Simulation summary

The N(Si)–Ni(i) center in Si (net spin moment: 1 μB for charge 0, 0 μB for charge -1) was studied in DD-r2SCAN (remark: such barriers missed their lab check, and real ones can be far lower), where its Marcus barrier for electron capture in charge state 0 equals 0.56 eV and its nonradiative hole capture barrier in the Marcus approximation, charge state -1 before capture equals 0.25 eV. Within HISS, interstitial H next to interstitial O in monoclinic HfO2 (P21/c) (net spin 1 μB at charge +2 and 0 μB at charge +1, in a metastable form at charge +2) (remark: the pair isn't bound at some charges; the carrier changes its orbital on the way; one charge is only metastable; the host also self-traps holes; from an extrapolated curve; such barriers missed their lab check, and real ones can be far lower) is found to have a nonradiative hole capture barrier in the Marcus approximation, charge state +1 before capture of 0.10 eV. Within HSE, the Ni(Ti) defect in anatase TiO2 (net spin moment: 1 μB for charge -1, 2 μB for charge -2) (remark: a lower electronic state was found; the host also self-traps holes; such barriers missed their lab check, and real ones can be far lower) is found to have a nonradiative hole capture barrier in the Marcus approximation, charge state -2 before capture of 0.02 eV. The N(O) defect in bixbyite Sc2O3 (net magnetization 1 μB (q = +4), 2 μB (q = +3), metastable geometry for q = +3) was studied in DD-r2SCAN (remark: it has rearranged away from the named sites; one charge is never the lowest (negative U); such barriers missed their lab check, and real ones can be far lower), where its Marcus barrier for electron capture in charge state +4 equals 0.58 eV, its classical hole capture barrier at charge +3 from the configuration coordinate diagram equals 1.64 eV and its nonradiative hole capture barrier in the Marcus approximation, charge state +3 before capture equals 1.46 eV. Within DD-r2SCAN, interstitial H in rhombohedral LaAlO3 (R-3c) (net spin 1 μB at charge 0 and 0 μB at charge -1) (remark: one charge is never the lowest (negative U); other motions may carry the capture; one vibration describes it poorly; such barriers missed their lab check, and real ones can be far lower) is found to have a nonradiative hole capture barrier in the Marcus approximation, charge state -1 before capture of 0.55 eV. Within HISS, C on O's site next to a vacancy of O in α-Al2O3 (R-3c) (net spin 1 μB at charge +1 and 0 μB at charge 0, in a metastable form at charge +1) (remark: such barriers missed their lab check, and real ones can be far lower) is found to have a Marcus barrier for electron capture in charge state +1 of 2.11 eV, a classical hole capture barrier at charge 0 from the configuration coordinate diagram of 2.11 eV and a nonradiative hole capture barrier in the Marcus approximation, charge state 0 before capture of 2.15 eV. The Si(i) defect in 3C-SiC (net spin moment: 0 μB for charge +4, 1 μB for charge +3) was studied in r²SCAN (remark: depends on the cell's size; such barriers missed their lab check, and real ones can be far lower), where its Marcus barrier for electron capture in charge state +4 equals 0.71 eV, its classical hole capture barrier at charge +3 from the configuration coordinate diagram equals 0.81 eV and its nonradiative hole capture barrier in the Marcus approximation, charge state +3 before capture equals 1.37 eV. Within DD-r2SCAN, the Na(Ga) defect in beta-Ga2O3 (6-coordinate Ga site, mean Ga–O bond length 2.00 Å, spin-only moments 2 μB (charge +2) and 1 μB (charge +1)) (remark: the host also self-traps holes; such barriers missed their lab check, and real ones can be far lower) is found to have a nonradiative hole capture barrier in the Marcus approximation, charge state +1 before capture of 0.00 eV. The Mn(Ga)–Sn(Ga) center in GaN (net spin moment: 3 μB for charge +2, 4 μB for charge +1) was studied in r²SCAN (remark: the pair isn't bound at some charges; such barriers missed their lab check, and real ones can be far lower), where its Marcus barrier for electron capture in charge state +2 equals 0.85 eV, its classical hole capture barrier at charge +1 from the configuration coordinate diagram equals 0.02 eV and its nonradiative hole capture barrier in the Marcus approximation, charge state +1 before capture equals 0.02 eV. The P(Si)–Vac(Si) center in zinc blende Si0.5Ge0.5 (ordered compound, not a random alloy, M_tot(q = 0) = 1 μB, M_tot(q = -1) = 2 μB) was studied in r²SCAN (remark: the spin is unsure; the same atoms are lower as another defect; such barriers missed their lab check, and real ones can be far lower), where its Marcus barrier for electron capture in charge state 0 equals 0.56 eV and its nonradiative hole capture barrier in the Marcus approximation, charge state -1 before capture equals 0.22 eV. Within DD-r2SCAN, the N(O)–Vac(Zn) center in InGaZnO4 (P2/m) (ordered cations, on the O site with 3 In + 1 Zn neighbours (mean 2.12 Å), after electron capture on the O site with 2 Ga + 2 Zn neighbours (mean 1.99 Å), spin 0 μB at +3 and 1 μB at +2) (remark: it has rearranged away from the named sites; the same atoms are lower as another defect; an unsure charge correction; such barriers missed their lab check, and real ones can be far lower) is found to have a Marcus barrier for electron capture in charge state +3 of 0.01 eV, a classical hole capture barrier at charge +2 from the configuration coordinate diagram of 0.08 eV and a nonradiative hole capture barrier in the Marcus approximation, charge state +2 before capture of 0.04 eV. Within DD-r2SCAN, a vacancy of O next to a vacancy of O in HfZrO4 (Pc) (on the O site with 2 Hf + 2 Zr neighbours at a mean 2.19 Å and the O site with 2 Hf + 2 Zr neighbours at a mean 2.19 Å, net spin 0 μB at charge 0 and 1 μB at charge -1, in a metastable form at charge 0) (remark: one charge is never the lowest (negative U); such barriers missed their lab check, and real ones can be far lower) is found to have a Marcus barrier for electron capture in charge state 0 of 0.03 eV.